First-principles data

Q: What does DFT (r2SCAN) give for an O atom (bonded to 1 In, 1 Ga and 1 Zn; 3.69 Å from the defect) at an O vacancy (charge 0; the missing O was bonded to 3 In; nearest metals In at 1.3 Å, In at 1.9 Å, In at 2.6 Å, In at 3.6 Å and Zn at 3.8 Å) in amorphous In-Ga-Zn oxide (In:Ga:Zn = 3:1:2) (remark: not checked against measurements; a learned potential made the glass; with the core hole its sign may differ)?
A: The initial-state O 1s binding-energy shift (relative to its element's mean in the defect-free film) is -0.20 eV and the initial-state O 1s binding-energy shift (relative to the same atom without the defect) is -0.12 eV.

Q: What does transition-state theory on r²SCAN+rVV10 give for the reaction SiCl4(g) → SiCl3* + Cl* (dissociative adsorption) at the two atoms of one dimer (bare Si and bare Si) on H-terminated Si(001)-(2×1) except at the reaction site (2.36 nm² supercell) (remark: this method missed its lab check on barriers)?
A: The log10 of the rate constant of crossing the barrier in s⁻¹ (from the adsorbed state, 800 °C) is 10.5 and the log10 of the rate constant of crossing the barrier in s⁻¹ (from the adsorbed state, 1000 °C) is 10.7.

Task: estimate the B2GP-PLYP-D3(BJ)//ωB97X-D3(BJ) result for the gas-phase dissociative electron attachment e⁻ + WCp2H2 → WCpH2⁻ + Cp (remark: not checked against measurements).
Answer: thermochemical threshold energy at 0 K 4.99 eV

Task: estimate the DFT (r2SCAN) result for Zr-doped wurtzite Al0.75Sc0.25N with Zr on 6.25% of cation sites and charge-compensating vacancies on 2.08% of cation sites (stress-free, Al32Sc12Zr3N48 SQS supercell, one configuration).
Answer: static permittivity perpendicular to c (at fixed strain) 9.68 and static permittivity along c (at fixed strain) 15.19

Task: estimate the DFT (PBEsol) result for a 2-atom Ti cluster on bare MgO(100) (lowest form found, unreacted with the surface) (remark: the same calculation in r2SCAN+rVV10 missed its lab check).
Answer: binding energy per atom against isolated adatoms (positive if bound) 1.04 eV, energy to detach one atom as an isolated adatom 2.09 eV, energy per atom relative to the bulk metal 2.85 eV and binding energy per atom against free atoms (positive if bound) 2.97 eV

Task: estimate the r²SCAN+rVV10//rev-vdW-DF2 result for C2H2/TaSi2(10-12) (Si-terminated) (remark: the same calculation in rev-vdW-DF2 missed its lab check on binding energies).
Answer: harmonic free energy of adsorption at 10 Pa (200 °C) -1.55 eV, harmonic free energy of adsorption at 10 Pa (300 °C) -1.29 eV and harmonic free energy of adsorption at 10 Pa (400 °C) -1.03 eV

Task: estimate the B2GP-PLYP-D3(BJ)//ωB97X-D3(BJ) result for the gas-phase dissociative ionization e⁻ + Si(CH2Ph)Cl3 → SiCl3 + CH2Ph⁺ + 2 e⁻ (remark: not checked against measurements).
Answer: thermochemical threshold energy at 0 K 10.59 eV

Task: estimate the DFT (r2SCAN) result for an O atom (bonded to 2 In and 2 Zn; 2.86 Å from the defect) at an O vacancy (charge 0; the missing O was bonded to 2 In and 1 Zn; nearest metals Zn at 1.6 Å, In at 1.9 Å, In at 2.3 Å, Zn at 2.7 Å and Zn at 3.1 Å) in amorphous In-Zn-O with In:Zn = 1:3 (remark: not checked against measurements; a learned potential made the glass; it may ionize in a larger cell; with the core hole its sign may differ).
Answer: initial-state O 1s binding-energy shift (relative to its element's mean in the defect-free film) 0.00 eV and initial-state O 1s binding-energy shift (relative to the same atom without the defect) 0.01 eV

Q: What does HSE06 on r²SCAN geometries give for a Ga atom (bonded to 4 O; 3.94 Å from the defect) at an O vacancy holding two H (charge 0; as two H on metals; the missing O was bonded to 1 Ga and 3 Zn; nearest metals Ga at 1.9 Å, Zn at 2.0 Å, Zn at 2.0 Å, Zn at 2.3 Å and Ga at 3.4 Å) in amorphous multicomponent oxide with In, Ga and Zn cations in a mole ratio of 1:3:6 (remark: such values missed their lab check; a learned potential made the glass)?
A: The quadrupole coupling C_Q of ⁷¹Ga is 18.2 MHz.

Task: estimate the DFT (r2SCAN) result for rhodium at an interstitial site in sapphire (Al2O3) (M_tot = 1 μ_B at q = 0, M_tot = 0 μ_B at q = -1) (remark: this method missed its lab check).
Answer: transition level above valence band (0/-1) 4.97 eV and transition level below conduction band (0/-1) 2.19 eV

Task: estimate the HSE06 on r²SCAN geometries result for an O atom (bonded to 1 In, 1 Ga and 1 Zn; 3.79 Å from the defect) at interstitial H (charge +1; as a hydroxyl; nearest metals Ga at 2.4 Å, Zn at 2.5 Å, Ga at 2.7 Å, Ga at 3.4 Å and Zn at 3.5 Å) in a-InGaZnO4 at a low density of 5.24 g/cm³ (remark: such values missed their lab check; a learned potential made the glass).
Answer: quadrupole coupling C_Q of ¹⁷O 5.97 MHz

Task: estimate the PBEsol on HSE06 geometries result for a pair made of a substitutional silicon impurity at the hafnium site and nitrogen at an interstitial site in monoclinic HfO2 (charge 0, spin 1/2, about C1 symmetry, nucleus: Hf with 6 O at 2.03 to 2.21 Å and 1 N at 2.32 Å, 2.32 Å from the atom with the most spin) (remark: this charge is never the stable one).
Answer: net spin on the atom (in its Voronoi cell) 0.003 electrons

Q: What does r²SCAN+rVV10//rev-vdW-DF2 give for the reaction MoCl2* → MoCl* + Cl* on Mo(110) precovered with 7.1 Cl per nm² (1.12 nm² cell) (remark: this method puts whole depositions too far uphill; the layer rearranges into a higher form than its reference, and a lower one may exist)?
A: The reaction energy (each species adsorbed separately) is -0.17 eV.

Q: What does scalar-relativistic ωB97M-V give for a neutral Ne atom interacting with a neutral Nb atom in vacuum (CM-frame energies, classical scattering off the repulsive wall of the lowest electronic state found) (remark: not checked against measurements)?
A: The momentum-transfer cross section (at 100 eV) is 3.09 Å², the momentum-transfer cross section (at 300 eV) is 1.77 Å², the momentum-transfer cross section (at 1000 eV) is 0.900 Å² and the momentum-transfer cross section (at 3000 eV) is 0.413 Å².

Q: What does DFT (r2SCAN) give for Rh [Fm-3m] (under uniaxial strain perpendicular to (100), in-plane lattice parameters fixed) (remark: run without spin, though a magnetic state lies lower at the highest stress; past the first instability in r2SCAN)?
A: The true tensile stress (at 12% tensile strain) is 35.3 GPa, the true tensile stress (at 15% tensile strain) is 39.3 GPa, the true tensile stress (at 18% tensile strain) is 41.4 GPa, the true tensile stress (at 21% tensile strain) is 42.3 GPa, the true tensile stress (at 24% tensile strain) is 42.4 GPa and the true tensile stress (at 27% tensile strain) is 42.1 GPa.

Q: What does DFT (r2SCAN) give for an In atom (bonded to 5 O; 3.90 Å from the defect) at an O vacancy (charge +2; the missing O was bonded to 1 In, 1 Ga and 1 Zn; nearest metals Zn at 2.4 Å, Ga at 2.7 Å, In at 2.8 Å, Zn at 3.2 Å and Zn at 3.3 Å) in amorphous In-Ga-Zn oxide (In:Ga:Zn = 5:1:6) (remark: not checked against measurements; a learned potential made the glass; without the cell's charged background, about 0.2 eV higher per unit of positive charge; with the core hole its sign may differ)?
A: The initial-state In 1s binding-energy shift (relative to its element's mean in the defect-free film) is -0.15 eV and the initial-state In 1s binding-energy shift (relative to the same atom without the defect) is -0.19 eV.

Task: estimate the RPBE-D3//r²SCAN+rVV10 result for HfCp(NMe2)3 adsorbed on bare rutile SnO2(110) (coverage 0.78 per nm², intact) (remark: not checked against measurements; partly dissociated, with a bond stretched by over 18%; electrons probably enter the slab's conduction band, so it's sensitive to the cell and method; a lower structure may have been missed; depends on the slab's thickness; at best metastable, as a reacted form is lower in r2SCAN+rVV10).
Answer: adsorption energy (negative if bound) -2.50 eV

Task: estimate the DD-PBE0 result for the fluorine-on-oxygen substitutional defect in amorphous indium-gallium-zinc oxide (In:Ga:Zn molar ratio of 2:3:1) (O site, d(O–Ga) = 1.87, 2.04 Å and d(O–In) = 2.26, 2.41 Å in the pristine structure) (remark: a learned potential made the glass; not checked against measurements; one site in one model; may include the glass's own relaxation).
Answer: transition level below conduction band (+1/-1) -0.44 eV

Task: estimate the DFT (r2SCAN) result for an N dangling bond (backed by two Si) near the interface of Si2N2O on Si(001) (0.9 Å into the amorphous Si2N2O from interface 1, total charge 0, reaction: N• + H2 → N-H + H) (remark: one path at one site in one model; the released atom ends up bonded, not free; an end point may not be fully relaxed; more than one step, with one saddle converged; the path dips below its start; only H's modes are counted; not checked against measurements).
Answer: zero-point correction to the forward barrier (with hydrogen) -0.065 eV, zero-point correction to the forward barrier (with deuterium) -0.046 eV, zero-point correction to the reverse barrier (with hydrogen) -0.245 eV, zero-point correction to the reverse barrier (with deuterium) -0.173 eV, zero-point correction to the reaction energy (with hydrogen) 0.179 eV and zero-point correction to the reaction energy (with deuterium) 0.127 eV

Task: estimate the rev-vdW-DF2 result for AlH3I* → AlH2I* + H* on Cu(111) (remark: the path may not begin at the reactant's pose; the saddle is mainly another motion than the bond's breaking).
Answer: Al-H distance in the transition state (breaking bond) 2.02 Å, magnitude of the transition state's imaginary frequency (rigid slab) 6 cm-1, net Bader charge on the adsorbate in the transition state -0.03 e and zero-point correction to the forward barrier -0.01 eV

Task: estimate the r²SCAN+rVV10 result for vacancy-compensated Sm-doped Hf0.5Zr0.5O2 in the antipolar Pbca structure, 6.25% Sm on cation sites, 1.56% V_O on O sites (stress-free, Hf15Zr15Sm2O63 SQS supercell, one configuration).
Answer: effective coordination number of Sm 6.4, mean bond length of Sm 2.316 Å, effective coordination number of Hf 6.8, mean bond length of Hf 2.134 Å, effective coordination number of Zr 6.7 and mean bond length of Zr 2.146 Å

Task: estimate the RPBE//rev-vdW-DF2 result for Ni(CH3CH(CH3)NCHCHNC(CH3)CH3)(iPr-dad) adsorbed on Al/Ni-terminated NiAl(110) (iPr-dad: 1,4-diisopropyl-1,4-diazabutadiene) (remark: the same calculation in rev-vdW-DF2 missed its lab check).
Answer: formation energy (against Ni(s), CH4(g), NH3(g) and H2(g)) 20.88 eV

Q: What does B3LYP-D4/C-PCM give for the second transition state in the aqueous cleavage of the Si-O bond of SiH2(OH)-OSiH3 (a cluster model of hydrogen silsesquioxane) by HF with H3O⁺ (3 further explicit waters, etchant at 1 mol/L, its parts already together, associative path; at this point: H transfer)?
A: The Si-O distance (bond to the leaving group) is 1.809 Å and the magnitude of the imaginary frequency is 393 cm-1.

Q: What does transition-state theory on r²SCAN+rVV10 give for the reaction [C4H10N]H* + Ru(EtCp)2 → [C4H10N]Ru(EtCp)* + EtCpH (Ru(EtCp)2 = bis(ethylcyclopentadienyl)ruthenium) at a full inhibitor layer of butylamine (bound by BuNH2 → C4H11N*; 1.7 per nm²), less one molecule per cell, on amorphous Si3N4 with 4.3 NH2 and 4.3 NH per nm² (1.16 nm² cell, gas at 10 Pa) (remark: not checked against measurements; from a constrained structure, not a true saddle; its edge-sharing tetrahedra may be unusually reactive; one patch of a glass that a learned potential made; the slab has a lower form; with estimated vibrations)?
A: The log10 of the prefactor of the reaction from the adsorbed state in s⁻¹ (250 °C) is 12.9 and the log10 of the rate constant of the reaction from the adsorbed state in s⁻¹ (250 °C) is -32.8.